Simulation summary

RPBE on rescaled rev-vdW-DF2 geometries gives subsurface B_i in WSi2(112) (tetragonal, Si termination) (B: 1.2 at./nm², strongest-binding site 2.15–4.3 Å deep) (remark: the same calculation in rev-vdW-DF2 missed its lab check on pure metals; reference state: metastable, as a structure with a displaced host atom lies lower) an energy relative to the B adatom of -0.27 eV.